First-principles data

DFT (r2SCAN) predicts that a (203̄)-oriented Ra₃La₄O₉ surface (space group Cc, monoclinic) has a surface energy of 0.72 J/m2.

DFT (r2SCAN) gives a (100)-oriented CsCl-type FeCo surface a surface energy of 2.97 J/m2.